r2SCAN gives tantalum diphosphide (space group C2/m, #12) an interband ε2 (0.5 eV) of 15, an interband ε2 (0.75 eV) of 14, an interband ε2 (1 eV) of 14, an interband ε2 (1.25 eV) of 12, an interband ε2 (1.5 eV) of 12 and an interband ε2 (2 eV) of 14.
r²SCAN+U+rVV10 predicts that RbWBr6 (space group C2/c, #15) has a mean spins with what they induce (W) of 1 μB.